According to r2SCAN, neutral molybdenum on the iridium site (Mo(Ir)) (site 2 of 2) in hexagonal VMoIr6 in P-6m2, No. 187 (24-atom cell) has a mean outward NN displacement Δr around the defect of -0.001 Å and a maximum change in position of a host atom of 0.018 Å. According to LDA, a (010)-oriented monoclinic Rb2HOCl surface in P2_1/m, No. 11 (6.6 Å film) (remark: doubtful: it includes the strain energy of another functional's geometry) has a surface energy of 0.38 J/m². At the PBEsol level, hexagonal SrAs in P-6m2, No. 187 shows a theoretical band gap of 0.00 eV. According to PET-OMat-S+D3(BJ) (machine-learned potential), monoclinic MgHg2Te3 in Cc, No. 9 has a mean atomic volume of 34.4 Å³/atom. At the r²SCAN+D3(BJ)-ATM level, a (001)-oriented tetragonal Cs2VF4 surface in I4/mmm, No. 139 (7.3 Å film) (remark: not the ground state) shows a maximum local spin moment of 2.412 μB. According to rMS-RPBEl, neutral iron on the platinum site (FePt) in cubic MoFe4Pt in F-43m, No. 216 (24-atom cell) (remark: doubtful) has a mean density of states in a window of roughly ±0.4 eV centred on EF of 0.808 states/eV per atom, a spin polarization ratio near the Fermi energy of -18.39 %, a net spin magnetic moment per cell of 31.38 μB and a maximum local spin moment of 2.957 μB. According to PBEsol+DMFT, Zn substituting for Fe in B2 CoFe in Pm-3m (1 in 16) has a maximum long-time d-shell magnetic moment in the paramagnetic phase of 2.444 μB and a maximum short-time (τ = 0) d-shell moment of 2.700 μB. According to HSE12s, the (100) surface of TiSiC2 in P-4m2 (14.3 Å film) has a theoretical lowest direct bandgap of 1.287 eV. According to PBEsol, the (100) surface of ZnIn2GeN4 in I-42m (7.1 Å film) has a vacuum work function of 5.78 eV. At the r²SCAN+SOC level, a (0001)-oriented trigonal Pt2Au surface in P-3m1, No. 164 (13.9 Å film) shows a surface energy of 1.51 J/m². According to r²SCAN+SOC, substitutional antimony on the hafnium site (SbHf) in rock-salt hafnium mononitride in Fm-3m, No. 225 (1 in 27) has a mean density of states in a window of roughly ±0.4 eV centred on EF of 0.281 states/eV per atom. At the AM05 level, neutral phosphorus on the aluminum site (PAl) (site 2 of 4) in monoclinic Al4N3P in Pm, No. 6 (32-atom cell) shows a theoretical max. energy gap near EF of 0.975 eV and a theoretical E_LUMO − E_HOMO of 0.975 eV. According to PBEsol, Cl substituting for C (site 1 of 2) in Ti8C4N3O in R-3m (1 in 8) has an energy of substitution of 2.69 eV. At the HSE06 level, Ba substituting for La in CaLaPdCu in F-43m (1 in 8) shows a mean density of states in a window of roughly ±0.4 eV centred on EF of 0.538 states/eV per atom. According to HSE06, the neutral iron self-interstitial (Fe(i)) in orthorhombic Na2FeSe2 in Ibam, No. 72 (30-atom cell) (remark: not the ground state; doubtful: the cells may differ in a second way, such as a distortion that only some of them made, so their differences needn't come from the stated change) has a theoretical max. energy gap near EF of 1.577 eV and a theoretical E_LUMO − E_HOMO of 1.577 eV. According to r2SCAN, a (11-20)-oriented rhombohedral CuBiS2 surface in R-3m, No. 166 (10.4 Å film) has a surface energy of 0.35 J/m².